First-principles data

LAK with a full core hole on r²SCAN geometries run on a-InGaZnO4 obtained at a quenching rate of 270 K ps⁻¹, O atom (neighbours Ga at 1.83 Å (which has 4 O), Zn at 1.96 Å (4 O), In at 2.13 Å (6 O)), melt-quench model no. 1, without defects, 1 eV smearing, energy calibration from the experimental ZnO peak position (remark: not checked against measurements; a learned potential made the glass) finished: cross section at the 1st of 2 maxima in the O K-edge NEXAFS spectrum = 1.17 Mb, O K-edge absorption cross section at the 2nd of 2 peaks = 0.75 Mb